First-principles data

Compound	System	Theory	Remark	Surface excess stress per side of the slab, parallel to the 5.09 Å cell axis (negative if compressive) [N/m]	Excess stress per surface transverse to the 5.09 Å cell edge (positive values tensile) [N/m]	Magnitude of the excess shear stress per face along the 5.09 Å cell edge [N/m]
free-standing HfO$_{2}$ slab (parent phase: polar orthorhombic Pca21, orientation: (001), cation layers: 6)	polarization axis c, +1.5% applied biaxial strain, adsorbate-free, faces identified by their as-cleaved polarity	r²SCAN+rVV10	not checked against measurements; the film left that phase as it relaxed, and what it became depends on the search	-0.45	3.64	5.66